DFT results

With MACE-MPA-0 (machine-learned potential), we obtain for ordered In0.5GaAl0.5O3 [Cm] (+2% biaxial strain in the (010) plane) an elastic strain energy of 7.830 meV/atom and an average in-plane stress (tensile positive) of 5.284 GPa.
Calculations on 2H-tungsten diselenide (-2.4% biaxial strain in the (0001) plane) with r2SCAN+D3(BJ)-ATM yield an elastic strain energy of 18.73 meV/atom and an average in-plane stress (tensile positive) of -6.253 GPa.
Calculations on beta-NaFeO2-type magnesium silicon nitride (+2% biaxial strain in the (010) plane, other dimensions held) with MACE-MPA-0 (machine-learned potential) yield an elastic strain energy of 9.418 meV/atom and an average in-plane stress (tensile positive) of 6.735 GPa.
With r2SCAN, we obtain for LuAP [P6_3/mmc] (-1.5% biaxial strain in the (10-10) plane) an elastic strain energy of 5.582 meV/atom and an average in-plane stress (tensile positive) of -4.967 GPa.
With SevenNet-0 (machine-learned potential), we obtain for BaPd2SbBi [Pmm2] (+1.2% biaxial strain in the (001) plane) an elastic strain energy of 1.542 meV/atom and an average in-plane stress (tensile positive) of 0.804 GPa.
With MACE-MPA-0 (machine-learned potential), we obtain for scandium tantalum vanadium oxide (Sc2TaVO8) [I-4] (-2% biaxial strain in the (001) plane) an elastic strain energy of 10.64 meV/atom and an average in-plane stress (tensile positive) of -7.804 GPa.
Calculations on ordered Si0.5Ge0.5C7 [Imm2] (+1.5% biaxial strain in the (001) plane) with PET-OMAD-S (machine-learned potential) yield an elastic strain energy of 7.070 meV/atom and an average in-plane stress (tensile positive) of 10.60 GPa.
Calculations on Cd3ZnS4 [Pm] (+1% biaxial strain in the (001) plane, other dimensions held) with PET-MAD-S 1.6 (machine-learned potential) yield an elastic strain energy of 2.077 meV/atom and an average in-plane stress (tensile positive) of 1.370 GPa.
With PBEsol, we obtain for 4H-SiC [P63mc] (+2.4% uniaxial strain along [1-100]) an elastic strain energy of 8.473 meV/atom and a stress along the uniaxial loading direction (positive for tension) of 10.88 GPa.
With PET-OMAD-S+D3(BJ) (machine-learned potential), we obtain for CaGe2O5 [P-1] (-1.5% uniaxial strain along [010]) an elastic strain energy of 1.363 meV/atom and a stress along the uniaxial loading direction (positive for tension) of 1.578 GPa.
With PBEsol, we obtain for monoclinic NiP2 [C2/c] (+1.6% biaxial strain in the (100) plane) an elastic strain energy of 9.272 meV/atom and an average in-plane stress (tensile positive) of 6.452 GPa.
Calculations on PVO4 [Cmmm] (+1.2% biaxial strain in the (001) plane) with PET-OMat-S (machine-learned potential) yield an elastic strain energy of 3.366 meV/atom and an average in-plane stress (tensile positive) of 4.714 GPa.
Calculations on ordered Sn1.5Ge1.5N4 [Pm] (-1% biaxial strain in the (001) plane) with PBEsol yield an elastic strain energy of 1.893 meV/atom and an average in-plane stress (tensile positive) of -2.035 GPa.
Calculations on PtSn4 intermetallic [Ccce] (-1.5% biaxial strain in the (001) plane) with MACE-MPA-0 (machine-learned potential) yield an elastic strain energy of 3.658 meV/atom and an average in-plane stress (tensile positive) of -1.652 GPa.
Calculations on ordered Cd0.5Zn0.5S [P-4m2] (-1% biaxial strain in the (110) plane) with SevenNet-l3i5 (machine-learned potential) yield an elastic strain energy of 0.851 meV/atom and an average in-plane stress (tensile positive) of -0.596 GPa.
With PET-OMAD-S (machine-learned potential), we obtain for cubic perovskite barium titanate (+3% biaxial strain in the (001) plane) an elastic strain energy of 21.18 meV/atom and an average in-plane stress (tensile positive) of 8.581 GPa.